An O atom (neighbours Zn at 1.93 Å (which has 4 O), Zn at 1.96 Å (4 O), In at 2.22 Å (6 O), In at 2.32 Å (5 O)) in amorphous In-Zn oxide (In:Zn = 1:2) (defect-free, quenched sample 1) was studied in HSE06 ΔSCF on r2SCAN geometries (remark: not checked against measurements; a learned potential made the glass), where its ΔBE(O 1s) relative to the O mean in the defect-free film equals 0.10 eV.

Within r2SCAN+rVV10, the reaction [C5H6O2]H* + Hf(NEtMe)4 → [C5H6O2]Hf(NEtMe)3* + HNEtMe (Hf(NEtMe)4 = tetrakis(ethylmethylamido)hafnium) at a full inhibitor layer of acetylacetone (enol) (bound by Hacac → C5H7O2* + ½ H2; 2.5 per nm²), less one molecule per cell, on bare Ru(0001) slab (slab cell with a surface area of 1.57 nm²) is found to have a reacting H···N separation at the transition state of 1.52 Å, a reacting Hf···O separation at the transition state of 3.82 Å, a reacting O···H separation at the transition state of 1.08 Å and a reacting Hf···N separation at the transition state of 2.15 Å.

Within B2GP-PLYP-D3(BJ)//ωB97X-D3(BJ), cleavage of the SiH2–CO bond in gas-phase SiH2(CO) (remark: not checked against measurements) is found to have a bond strength (BDE, 0 K) of 1.04 eV.

Within r2SCAN+rVV10, a C atom (in C2F3O2; bonded to 2 O and C) of reacted CF3COOH (split into C2F3O2 (on Al) and H (on O)) on amorphous Al2O3 with a surface OH density of 7.2 nm⁻² (adsorbate coverage of 0.90 per nm²) (remark: one small patch, and a learned potential made the glass; the surface is metastable, as it has a lower form; other products may be lower) is found to have a min. C-O bond distance of 1.24 Å, a max. C-O bond distance of 1.26 Å, a length of the C–C bond of 1.55 Å and a vertical distance above the highest heavy atom of the adsorbate-free surface of 0.7 Å.

A freestanding 0.58-nm-diameter nanowire oriented along the [110] direction of MoSi2 (molybdenum disilicide) in I4/mmm (9-atom Mo3Si6 repeat unit, axial transport at 300 K) was studied in r²SCAN (remark: not checked against measurements; partly reconstructed from the ideal cut; gapped, so only thermal carriers conduct and the value is very unsure), where its ballistic conductance equals 0.0258 G₀, its ballistic Landauer conductance per cross-sectional area G/A equals 0.0075 ×10¹⁵ S/m², its ballistic G/A as a fraction of the bulk value equals 0.0669 and its CRTA conductivity divided by the bulk value at identical τ equals 0.0257.

Within ωB97X-D3(BJ), gaseous CH2(SiMe3)2⁺ (doublet, cation of: bis(trimethylsilyl)methane) is found to have an integrated spin density on each Si atom (Hirshfeld partitioning) of 0.11 and an integrated spin density on the CH2 fragment (Hirshfeld partitioning) of 0.48.

The adsorbed product of the step O-AlMe(OiPr)* + O3 → O-Al(OiPr)(OOOMe)* (earlier: AlMe2(OiPr) monomer binds at O-H and loses Me as CH4) on SiO2(101) (α-cristobalite, single SiOH: 4.9 nm⁻²) (adsorbate coverage of 0.61 per nm²) was studied in r2SCAN on r2SCAN+rVV10 geometries (remark: the product may have lower forms), where its adsorption-induced vacuum level shift ΔE_vac (relative to the surface without adsorbate) equals -0.39 eV.

Within r2SCAN on r2SCAN+rVV10 geometries, reacted H2 (split into 2 × H (on Co)) on Co(0001) (clean surface) (adsorbate coverage of 1.19 per nm²) (remark: other products may be lower) is found to have a WF after adsorption of 4.97 eV.

Y in place of Hf paired with a vacancy of O at the head-to-tail 90° domain wall on (011) in polar orthorhombic (Pca21) Hf0.5Zr0.5O2 (a twin that exchanges b and c, by the operation (a,c,b), cations ordered in planes that alternate along a, charge +1, defect at (0, 0, 0) and (0.25, -0.25, -0.25) of the non-polar parent's cell, 3-fold O site, one defect per 75 Å² of wall, wall moving with oxygen staying in its cation tetrahedron) was studied in HSE06 on r2SCAN+rVV10 geometries (remark: not checked against measurements; the periodic cell distorts the wall's potential step; the wall slides freely from some places; only estimated from the clean wall's barrier; uncorrected for its images' field, which can attract the wall), where its overall energy barrier for the domain wall to pass the defect, easier direction equals 0.623 eV and its overall activation energy for the domain wall to cross the defect, harder direction equals 0.624 eV.

Within rev-vdW-DF2, a 5-layer stack of MoS2 in AbA BaB AcA CbC BcB stacking (sites lettered from the bottom, anions in capitals) (remark: not checked against measurements) is found to have a vdW gap d_vdW between layers 1 and 2 from the bottom (atomic plane to atomic plane) of 3.042 Å, a vdW gap d_vdW between layers 2 and 3 from the bottom (atomic plane to atomic plane) of 3.016 Å, a vdW gap d_vdW between layers 3 and 4 from the bottom (atomic plane to atomic plane) of 3.015 Å and a vdW gap d_vdW between layers 4 and 5 from the bottom (atomic plane to atomic plane) of 3.041 Å.

Within LAK, C15 LuIr2 (r2SCAN-optimized geometry) is found to have a vF (Fermi-surface average) of 3.27 ×10⁵ m/s.

Within optB88-vdW on rev-vdW-DF2 geometries, an ordered monolayer of the amine C12H27N (R-NH2 → RNH2*, R = dodecyl) on clean (-111) surface of monoclinic ZrO2 (molecular coverage 2.25 nm⁻², 1 per periodic cell) (remark: this kind of calculation missed its lab check; such changes were mostly too negative) is found to have a WF shift vs. uncoated substrate (flat-band vacuum-level step) of -1.34 eV.